non-crystalline Al₂O₃ with 7.2 surface OH groups per square nanometer, reaction [C2H3O2]* + Mo(cht)(CO)3 → [C2H3O2]Mo(cht)(CO)2* + CO (Mo(cht)(CO)3 = tricarbonyl(cycloheptatriene)molybdenum) at a full inhibitor layer of acetic acid (bound by AcOH + OH* → C2H3O2* + H2O; 5.4 per nm²), 1.11 nm² cell, gas at 10 Pa | transition-state theory on HSE06-D3(BJ)//r2SCAN+rVV10 (remark: not checked against measurements; an unconfirmed saddle; one patch of a glass that a learned potential made; the reference layer relaxed to a lower form; the slab has a lower form; with estimated vibrations) | Arrhenius activation energy of the reaction from the adsorbed state at 250 °C 1.73 eV | log10 of the forward rate constant from the adsorbed state (s⁻¹) at 250 °C -3.3 | log k_b (base 10, backward reaction, s⁻¹) at 250 °C 7.7 | log10 of the reaction probability per surface collision at 250 °C -15.4
gaseous ReI, name: rhenium monoiodide | B2GP-PLYP-D3(BJ)//ωB97X-D3(BJ) (remark: not checked against measurements; a ground state's spin is unsure; probably a little low, as the bonds to iodine come out too short) | vertical electron affinity 1.92 eV
amorphous indium gallium zinc oxide with an atomic ratio of In:Ga:Zn = 4:2:3, O atom (bonded to 2 In and 2 Zn; 3.11 Å from the defect) at an O vacancy (charge 0; the missing O was bonded to 3 In and 1 Zn; nearest metals In at 1.7 Å, In at 2.1 Å, Zn at 2.4 Å, In at 2.7 Å and Zn at 3.1 Å) | DFT (r2SCAN) (remark: not checked against measurements; a learned potential made the glass; it may ionize in a larger cell; with the core hole its sign may differ) | initial-state O 1s core-level binding energy shift relative to the O average in the defect-free film -0.41 eV | O 1s binding energy shift without final-state effects, relative to the same atom in the absence of the defect 0.12 eV
the gas-phase reaction Ta(NMe2)5 + NH3 → Ta(NH2)(NMe2)4 + HNMe2 | transition-state theory on r2SCAN-D4//PBE0-D3(BJ) (remark: not checked against measurements; the barrier from the reactants' complex may be much higher) | log10(k_obs/s⁻¹) under pseudo-first-order conditions, 100 Pa co-reactant, 200 °C -0.7 | log10(k_obs/s⁻¹) under pseudo-first-order conditions, 100 Pa co-reactant, 300 °C -0.3 | log10(k_obs/s⁻¹) under pseudo-first-order conditions, 100 Pa co-reactant, 400 °C 0.0
θ-CuAl₂ (101)[010] STGB containing Co substituted for Al, 4.34 solute atoms per nm² | DFT (r2SCAN) (remark: a lower structure of the clean boundary exists) | closest Co-Al approach 2.38 Å | closest Co-Cu approach 2.47 Å | q_Bader(Co solute) -1.97 e | expansion normal to the boundary relative to the clean boundary -0.03 Å
amorphous indium gallium zinc oxide with an atomic ratio of In:Ga:Zn = 4:1:1, In atom (with a share of the trapped electrons; neighbours O at 2.15, 2.20, 2.26, 2.37 and 2.51 Å; nearest metal Ga at 2.81 Å; 1.71 Å from the defect) at an O vacancy holding one H (charge -1; as H on metal; the missing O was bonded to 3 In and 1 Zn; nearest metals Ga at 1.7 Å, In at 1.7 Å, In at 2.5 Å, In at 2.9 Å and Zn at 3.2 Å) | HSE06 ΔSCF on r2SCAN geometries (remark: not checked against measurements; a learned potential made the glass; metals trap two of the electrons, and in HSE06 such forms are almost never as stable as charge +1; without the cell's charged background, about 0.2 eV higher per unit of positive charge) | In 3d XPS binding energy shift vs. the mean over In atoms in the defect-free film -0.37 eV
clean β-Ga₂O₃(010) surface, reaction Ga* + 3 HCl(g) + CO(g) → Ga vacancy holding 3 H + GaCl3(CO)(g) at a top Ga atom (originally bonded to 3 O), 1.37 nm² cell | HSE06-D3(BJ)//r2SCAN+rVV10 (remark: not checked against measurements; the surface is metastable, as it has a lower form) | ΔE_overall per atom removed -4.35 eV
fifth transition state in the aqueous cleavage of the Si-N bond of Si(NH2)2F-NHSiH3 (a cluster model of silicon nitride) by H2SO4, 3 further explicit waters, etchant at 1 mol/L, its parts already together, associative path; at this point: H transfer | B3LYP-D4/C-PCM | Si–N distance to the leaving group 1.770 Å | imag. freq. (abs. value) 408 cm⁻¹
the reaction IrH(PF3)2* → Ir(PF3)2* + H* on Ir(111) | rev-vdW-DF2 (remark: this method puts whole depositions too far uphill) | reaction energy with each species adsorbed separately 0.03 eV
disilicon dinitride oxide (Si₂N₂O) (space group No. 36), vacancy–carbon complex (v(O)–C(N)), charge 0, spin 1/2, about C1 symmetry | PBEsol on HSE06 geometries | net spin magnetization summed over all C sites 0.71 electrons | net spin magnetization summed over all N sites 0.15 electrons | net spin magnetization summed over all O sites 0.05 electrons | net spin magnetization summed over all Si sites 0.09 electrons
gaseous HfF2Cl2, name: dichlorodifluorohafnium | ωB97M-V//ωB97X-D3(BJ) | Cl(3p) character of the hole left by vertical ionisation 97 % | r_rms (ionized orbital, vertical ionization) 2.2 Å
intermetallic Mg₂Rh (space group No. 139) | DFT (r2SCAN) (remark: not checked against measurements) | electron-phonon coupling constant λ 0.165 | transport electron-phonon coupling constant λ_tr along a 0.162 | λ_tr,c 0.179 | logarithmically averaged phonon energy ħω_log 16.5 meV
cross-layer V_Se–F_Se complex in freestanding single-layer 2H-WSe₂ | r2SCAN+rVV10 (remark: not checked against measurements) | E_bind (neutral defects, energy cost of separating the pair) 0.34 eV
Ru_3 cluster adsorbed on Pt(111), unreacted with the surface | DFT (PBEsol) (remark: the same calculation in r2SCAN+rVV10 missed its lab check; the heaped form may be barely stable, or a saddle; its magnetic state differs between methods) | energy of the heaped or upright form less the flat-lying form 1.48 eV
Cl on O's site in amorphous InGaZnO4 of low density (5.53 g/cm³), at an O site originally bonded to In at 2.14 Å, In at 2.18 Å, In at 2.25 Å, In at 2.26 Å, Fermi level at the conduction band minimum, against ½Cl2 and ½O2 | hybrid DFT (HSE06) (remark: a learned potential made the glass; not checked against measurements; one site in one model; the ion has left its site, so it's more like an interstitial near a neutral vacancy; in a larger cell the conduction band may take its electrons) | formation energy of the defect in the -1 charge state 1.66 eV
adsorption layer of CN on the (210) facet of HfSi (silicon termination, cell edges b < c < a), 1.07 nm² cell | RPBE//rev-vdW-DF2 (remark: not checked against measurements; the surface itself rearranges; at best metastable in rev-vdW-DF2; may be far too high, as forms that rebuild the surface were set aside) | adsorbate formation energy, averaged over all adsorbates at 11.2/nm², with respect to CH₄(g), NH₃(g) and H₂(g) 3.40 eV